Computed values

| compound | symmetry | functional | result |
|---|---|---|---|
| CrTi₃Sn₂(PO₄)₆ | R3, no. 146 | r2SCAN+U shifted to the HSE06 gap | refractive index at 589 nm (across c) 1.90; refractive index at 589 nm (along c) 1.78 |
| NaCuF5 | C2/c | r2SCAN shifted to the HSE06 gap | refractive index at 589 nm (perpendicular to the bc plane) 1.96; refractive index at 589 nm (along b) 2.02; refractive index at 589 nm (along c) 3.85 |
| YAgS₂ | P-42₁m, no. 113 | r2SCAN shifted to the HSE06 gap | refractive index at 589 nm (across c) 2.79; refractive index at 589 nm (along c) 2.69 |
| Cs₂PaS₃ | C2/m, no. 12 | r2SCAN+rVV10 shifted to the HSE06 gap | refractive index at 589 nm (perpendicular to the ab plane) 2.09; refractive index at 589 nm (along b) 2.13; refractive index at 589 nm (along a) 2.13 |
| NaCaTaS₄ | P2₁/m, no. 11 | r2SCAN+rVV10 shifted to the HSE06 gap | refractive index at 589 nm (nearly perpendicular to the ab plane) 2.34; refractive index at 589 nm (along b) 2.37; refractive index at 589 nm (at 7° from a) 2.45 |
| AgAlTeS | I2₁2₁2₁, no. 24 | r2SCAN+rVV10 shifted to the HSE06 gap | refractive index at 589 nm (along a) 2.71; refractive index at 589 nm (along b) 2.76; refractive index at 589 nm (along c) 2.76 |
| Fr₅OsO₆ | C2/m, no. 12 | r2SCAN shifted to the HSE06 gap | refractive index at 589 nm (at 36° from a) 1.79; refractive index at 589 nm (at 30° from b) 2.03; refractive index at 589 nm (at 55° from a) 2.10 |
| RbCuNb₃Cl₉ | P-1, no. 2 | r2SCAN shifted to the HSE06 gap | refractive index at 589 nm (at 39° from b) 1.55; refractive index at 589 nm (at 39° from c) 1.63; refractive index at 589 nm (at 52° from b) 1.72 |
| Na2GaCrO4 | P2/m | r2SCAN+U shifted to the HSE06 gap | refractive index at 589 nm (perpendicular to the ab plane) 1.82; refractive index at 589 nm (along b) 1.94; refractive index at 589 nm (along a) 1.94 |
| Cs₃Tl(SeO₃)₂ | P-3m1, no. 164 | r2SCAN shifted to the HSE06 gap | refractive index at 589 nm (across c) 1.87; refractive index at 589 nm (along c) 1.77 |
| C₁₂H₁₂N₂O₄S₂ | C2/c, no. 15 | r2SCAN+rVV10 shifted to the HSE06 gap | refractive index at 589 nm (at 28° from a) 1.60; refractive index at 589 nm (at 35° from c) 1.93; refractive index at 589 nm (along b) 2.08 |
| K3Al2P3 | P21/m | r2SCAN+rVV10 shifted to the HSE06 gap | refractive index at 589 nm (nearly perpendicular to the bc plane) 2.54; refractive index at 589 nm (at 8° from c) 2.67; refractive index at 589 nm (along b) 2.77 |
| europium orthotantalate | C2/c, no. 15 | r2SCAN shifted to the HSE06 gap | refractive index at 589 nm (at 61° from c) 2.04; refractive index at 589 nm (along b) 2.05; refractive index at 589 nm (at 21° from a) 2.11 |
| NaCaHoBr₆ | P-31c, no. 163 | r2SCAN+rVV10 shifted to the HSE06 gap | refractive index at 589 nm (across c) 1.84; refractive index at 589 nm (along c) 1.82 |
| trimethylamine borane | R3m, no. 160 | r2SCAN+rVV10 shifted to the HSE06 gap | refractive index at 589 nm (across c) 1.56; refractive index at 589 nm (along c) 1.55 |
| BaAgTaSe₄ | P2₁/m, no. 11 | r2SCAN+rVV10 shifted to the HSE06 gap | refractive index at 589 nm (along b) 2.84; refractive index at 589 nm (at 31° from c) 2.86; refractive index at 589 nm (at 46° from a) 3.03 |
| Ba₃ZnO₄ | R-3c, no. 167 | r2SCAN shifted to the HSE06 gap | refractive index at 589 nm (across c) 2.00; refractive index at 589 nm (along c) 1.98 |
| KTm₂Cu₃Se₅ | Cmcm, no. 63 | r2SCAN shifted to the HSE06 gap | refractive index at 589 nm (along a) 2.96; refractive index at 589 nm (along b) 2.95; refractive index at 589 nm (along c) 3.16 |
| Cu(VO)₂(PO₄)₂ | P2₁/c, no. 14 | r2SCAN+U shifted to the HSE06 gap | refractive index at 589 nm (at 18° from a) 1.86; refractive index at 589 nm (along b) 1.94; refractive index at 589 nm (at 20° from c) 2.09 |
| K₂Sn₂Si₂O₇ | P-3m1, no. 164 | r2SCAN shifted to the HSE06 gap | refractive index at 589 nm (across c) 2.03; refractive index at 589 nm (along c) 1.82 |
| Tl2TeI2Cl4 | I4/m | r2SCAN+rVV10 shifted to the HSE06 gap | refractive index at 589 nm (across c) 2.50; refractive index at 589 nm (along c) 3.14 |
| CdSnBrCl₃ | Cmcm, no. 63 | r2SCAN+rVV10 shifted to the HSE06 gap | refractive index at 589 nm (along a) 2.16; refractive index at 589 nm (along b) 2.11; refractive index at 589 nm (along c) 2.28 |
| K₂ZrI₆ | R-3, no. 148 | r2SCAN shifted to the HSE06 gap + SOC | refractive index at 589 nm (across c) 2.35; refractive index at 589 nm (along c) 2.42 |
| dicesium neptunyl tetrachloride | I4/mmm, no. 139 | r2SCAN+rVV10 shifted to the HSE06 gap | refractive index at 589 nm (across c) 1.70; refractive index at 589 nm (along c) 1.69 |